DFT results

CH2CHCH* + O* → CH2CHC* + OH* on Rh(111) by optB88-vdW//rev-vdW-DF2 (remark: the same calculation in rev-vdW-DF2 missed its lab check) -> activation energy relative to the separately adsorbed reactants 1.33 eV
GaN, nearest-neighbor F(i)–P(N) pair, in the q = +1 charge state by r²SCAN (remark: such values missed their lab check, which had only other elements) -> Ga 2p binding-energy shift from the defect-free crystal in the initial-state approximation (average of 2 atoms 2.3 Å from the defect center) 0.63 eV, initial-state chemical shift of the gallium 2p binding energy for one atom 2.5 Å from the centre of the defect, referenced to the perfect lattice 0.95 eV, initial-state chemical shift of the gallium 2p binding energy for one atom 2.8 Å from the centre of the defect, referenced to the perfect lattice 0.77 eV, Ga 2p binding-energy shift from the defect-free crystal in the initial-state approximation (average of 2 atoms 3.2 Å from the defect center) 0.34 eV, initial-state chemical shift of the gallium 2p binding energy for one atom 3.6 Å from the centre of the defect, referenced to the perfect lattice 0.54 eV
AlN [P63mc], Si_N at the (10-10) IDB* inversion domain boundary, in the q = -1 charge state by r²SCAN -> QTAIM charge of Si in the site adjacent to the fault plane -2.88 e, shortest interatomic distance from Si at the site adjacent to the fault plane (closest site) 2.177 angstrom, net atomic charge of Si from Bader analysis, far from the fault -2.84 e, shortest interatomic distance to Si at a site far from the fault 2.189 angstrom
Ru at the coincidence-site interface formed by Cu(111) and wurtzite-type AlN(000-1) with N termination, one solute atom per 0.72 nm², with AlN strained -2.2% and -2.2% to fit a 13:9 surface-cell match at 13.9° rotation by r²SCAN (remark: not checked against measurements; an idealized interface, with no sites tried inside the AlN) -> E_seg at the most favorable segregation site, relative to a substitutional site in bulk Cu (negative if bound) -0.26 eV
β-Si3N4, Au(Si) center, charge 0, spin 1/2, about C1 symmetry, nucleus: N with 2 Si at 1.68 to 1.70 Å and 1 Au at 1.95 Å, 3.27 Å from the atom with the most spin by PBEsol on HSE06 geometries (remark: the ground state is unsure) -> isotropic ¹⁴N hfcc 5.40 MHz, ¹⁴N anisotropic hyperfine constant b (A∥ = a + 2b) 6.01 MHz, ¹⁴N quadrupole coupling constant e²qQ/h 2.51 MHz, Voronoi spin population of the atom 0.111 electrons
antipolar o-ZrO2 (Pbca) with Ti substituted at 6.25% of the cation sites, epitaxial constraint: polar phase (001), biaxial strain 0%, orientation of lowest energy for this phase, 1 SQS, Zr30Ti2O64 by r2SCAN+rVV10 (remark: not checked against measurements) -> relative energy with respect to the ferroelectric Pca2_1 film -8.9 meV per formula unit
Al(CH3CH(CH2)CH3)(CH2CHCH2)* → Al(CH2CHCH2)* + CH3CH(CH2)CH3* on RhAl(110) (mixed Al/Rh termination) by harmonic transition-state theory on rev-vdW-DF2 (remark: this method missed its lab check on barriers) -> base-10 logarithm of the forward reaction rate constant in s⁻¹ at 200 °C 4.2, base-10 logarithm of the forward reaction rate constant in s⁻¹ at 300 °C 5.7, base-10 logarithm of the forward reaction rate constant in s⁻¹ at 400 °C 6.8, log10 of the backward rate constant in site⁻¹ s⁻¹ at 300 °C and unit coverages 9.1
bare Ru(0001), surface Ru atom (bonded to 9 Ru, and to Hf of the adsorbate; level with the adsorbate-free surface's top heavy atom) beside intact adsorbed HfF4, coverage 0.99 per nm² by r2SCAN+rVV10 -> minimum bond distance r_min(Ru–Ru) 2.55 angstrom, longest Ru–Ru bond length 2.84 angstrom, surface–adsorbate Ru–Hf bond length 2.64 angstrom
gas-phase reaction TaF5 + H2S → TaF4(SH) + HF by PBE0-D3(BJ) (remark: not checked against measurements; the saddle lies below the separated products; the barrier from the reactants' complex may be much higher) -> Δ‡H (one step, 298 K, from separated reactants) 27.8 kJ/mol, entropy change from separated reactants to the transition state of one step (298 K, 1 bar) -146 J/(mol K)
diamond cubic Si [Fd-3m], Ni on Si's site, charge +1, spin 1/2, about C3v symmetry, nucleus: Ni with 4 Si at 2.28 to 2.29 Å, part of the defect and with the most spin by HSE06 (remark: not checked against measurements; sensitive to the k-mesh; rough, as it's sensitive to the k-mesh) -> CQ(⁶¹Ni) -30.7 MHz, electric field gradient asymmetry parameter 0.00
a-In-Zn-O (cation ratio In:Zn = 1:2), O atom (bonded to 3 In and 1 Zn; to 2 In and 1 Zn without the defect; 3.57 Å from the defect) at an O vacancy holding one H (charge -1; as H on metal; the missing O was bonded to 2 In and 2 Zn; nearest metals Zn at 1.9 Å, Zn at 2.0 Å, In at 2.2 Å, In at 2.4 Å and Zn at 3.3 Å) by LAK on r2SCAN geometries (remark: such values missed their lab check; a learned potential made the glass; it may ionize in a larger cell; metals trap two of the electrons, and in HSE06 such forms are almost never as stable as charge +1) -> ¹⁷O NMR quadrupolar coupling parameter C_Q 3.05 MHz
SiOCH model surface of methylated a-SiO2 (2.8 Si-CH3/nm², 1.4 OH/nm²), reaction Ru(tmm)(CO)3 → Ru(tmm)(CO)2* + CO (Ru(tmm)(CO)3 = tricarbonyl(trimethylenemethane)ruthenium) at a full inhibitor layer of (dimethylamino)trimethylsilane (bound by SiMe3(NMe2) + H* → SiC3H9* + C2H7N; 0.7 per nm²), surface cell area 1.45 nm², p = 10 Pa by transition-state theory on rev-vdW-DF2//r2SCAN+rVV10 (remark: not checked against measurements; one patch of a glass that a learned potential made; the slab may have a lower form; with estimated vibrations) -> log₁₀ of the net reaction rate per surface site (s⁻¹) at 150 °C, side reactions ignored -18.3, log₁₀ of the net reaction rate per surface site (s⁻¹) at 250 °C, side reactions ignored -15.0, log₁₀ of the net reaction rate per surface site (s⁻¹) at 350 °C, side reactions ignored -12.6
a free-standing (-111) film of 5 cation layers cut from monoclinic (P21/c) ZrO2, at +3% biaxial strain, bare by r2SCAN+rVV10 (remark: not checked against measurements) -> interlayer spacing between cation layers 1 and 2 (numbered from the surface, averaged over both faces) 3.105 angstrom, interlayer spacing between cation layers 2 and 3 (numbered from the surface, averaged over both faces) 3.092 angstrom
Si DB (back bonds: 2 Ge, 1 Si) near the HfO2/SiO2/Si0.75Ge0.25(001) interface (Si0.75Ge0.25 pseudomorphic to Si), 0.6 Å into the Si0.75Ge0.25 from interface 4, the lower (001) face of Si0.75Ge0.25 against SiO2, total charge +1, reaction: Si-H + H on an anion → bare Si + H2 by r²SCAN (remark: one path at one site in one model; only H's modes are counted; the same calculation in HSE06 missed its lab check) -> vibrational zero-point term in the forward activation barrier for ¹H -0.153 eV, ZPE correction to the forward barrier (D) -0.109 eV, zero-point energy correction to the reverse barrier for hydrogen 0.009 eV, zero-point vibrational energy correction to the reverse activation barrier, deuterium isotope 0.007 eV, ZPE(final state) − ZPE(initial state), H isotope -0.163 eV, change in reaction energy due to zero-point energy, deuterated -0.115 eV
aqueous-phase Si–C bond cleavage by H2O in a SiF3-CH3 cluster model of low-k organosilicate glass, +2 explicit H2O, pure H2O, associative by ωB97M-V/C-PCM//B3LYP-D4 (remark: this method missed its lab check) -> Gibbs free energy of activation ΔG‡ at 25 °C for the greatest climb from the reactants or any previously reached minimum 162.2 kJ/mol, log10 of the pseudo-first-order Eyring rate constant per bond in s⁻¹ at 25 °C in pure water -15.6
tungsten atom replacing sulfur in a free-standing 2H-MoS2 monolayer by r2SCAN+rVV10 + spin-orbit coupling (remark: such values missed their lab check) -> (+2/+1) defect level above the top of the valence band -0.60 eV, (+2/+1) defect level below the bottom of the conduction band 2.33 eV, position of the +2/+1 defect transition level relative to E_vac -6.73 eV, (+1/0) defect level above the top of the valence band 0.76 eV, (+1/0) defect level below the bottom of the conduction band 0.97 eV, position of the +1/0 defect transition level relative to E_vac -5.37 eV